Simulation summary

## Hf$_2$IrMn (space group Fm$\bar{3}$m, no. 225), (211) surface, spin-paired calculation
r2SCAN meta-GGA results
work function: 3.61 eV